Task: estimate the ensemble Monte Carlo (on r²SCAN's valleys corrected by HSE06, with an input set by hand) result for Mg4ZnO5 (space group I4/m, #87) (bands: hse06, direction: fastest, kelvin: 600, field: 100, length: 50, alpha: 0.15) (remark: with an input chosen by hand).
Answer: electron drift velocity at 100 kV/cm and 600 K 0.41 10⁷ cm/s, average energy per electron at 600 K in an electric field of 100 kV/cm 0.083 eV, transient electron drift velocity averaged over the initial 50 nm at 100 kV/cm and 600 K 0.39 10⁷ cm/s and Monte Carlo electron mobility along the field at 600 K 45 cm²/Vs